DFT results

HISS run on Ga on Hf's site near the interface of amorphous HfO2 on amorphous InGaZn4O7, 0.7 Å into the amorphous HfO2 from interface 1, at a site bonded to 5 O (remark: one site in one model; a metastable level in HSE06; the same calculation in HSE06 missed its lab check) finished: transition level above valence band of amorphous InGaZn4O7 (+1/0) = 2.09 eV, transition level above valence band of amorphous InGaZn4O7 (0/-1) = 1.46 eV
DFT-HSE06 run on Zn on Al's site near the interface of amorphous Al2O3 on amorphous InGaZn4O7, 0.9 Å into the amorphous Al2O3 from interface 1, at a site bonded to 4 O (remark: one site in one model; the glass itself may hold the carrier; this method missed its lab check) finished: transition level above valence band of amorphous InGaZn4O7 (0/-1) = 0.63 eV, transition level below conduction band of amorphous InGaZn4O7 (0/-1) = 1.84 eV, transition level above valence band of amorphous Al2O3 (0/-1) = 0.53 eV, transition level below conduction band of amorphous Al2O3 (0/-1) = 4.91 eV